CrSi2-type NbGe2, tungsten-for-niobium substitution, 1-in-9 replacement
functional: r2SCAN
unit-cell parameter a: 4.964 Å
cell length c: 6.760 Å
mean distance between the dopant and its 10 nearest neighbours: 2.774 Å
ΔV/V (per-atom volumes): -0.792 %

Sc5ZrAu4 in P4/mmm, Ag substituting for Au (site 2 of 2), 1 in 16
functional: r2SCAN
unit-cell parameter a: 3.337 Å
cell length c: 18.21 Å
mean distance between the dopant and its 8 nearest neighbours: 2.951 Å
ΔV/V (per-atom volumes): 0.062 %

Hg5 Mg2 Te7 in Cm, No. 8, antimony-for-mercury substitution (site 1 of 5), 1-in-15 replacement
functional: r2SCAN
unit-cell parameter a: 8.027 Å
lattice parameter b: 4.638 Å
cell length c: 26.68 Å
mean distance between the dopant and its 4 nearest neighbours: 3.029 Å
ΔV/V (per-atom volumes): 0.965 %

Ba2 La1 O6 Ta1 in R-3, No. 148, magnesium-for-barium substitution, 25% Mg doping
functional: HSE06
unit-cell parameter a: 5.999 Å
cell length c: 14.58 Å
mean distance between the dopant and its 3 nearest neighbours: 2.221 Å
ΔV/V (per-atom volumes): -5.914 %

triclinic CaGe2O5, chromium-for-calcium substitution, 1-in-4 replacement
functional: r2SCAN
unit-cell parameter a: 5.345 Å
lattice parameter b: 5.530 Å
cell length c: 6.915 Å
mean distance between the dopant and its 8 nearest neighbours: 2.456 Å
ΔV/V (per-atom volumes): -1.599 %

anti-CdI2-type Ta2C, sulfur-for-carbon substitution, 1-in-9 replacement
functional: r2SCAN
unit-cell parameter a: 3.144 Å
cell length c: 4.958 Å
mean distance between the dopant and its 6 nearest neighbours: 2.328 Å
ΔV/V (per-atom volumes): 2.465 %

B2 Ba1 O6 Sc1 in R-3, No. 148, carbon-for-boron substitution, 1-in-8 replacement
functional: r2SCAN
unit-cell parameter a: 5.174 Å
cell length c: 16.83 Å
mean distance between the dopant and its 3 nearest neighbours: 1.281 Å
ΔV/V (per-atom volumes): -0.614 %

L11 PtCu in R-3m, Mg substituting for Pt, 1 in 16
functional: r2SCAN
unit-cell parameter a: 2.726 Å
cell length c: 12.72 Å
mean distance between the dopant and its 12 nearest neighbours: 2.685 Å
ΔV/V (per-atom volumes): 0.188 %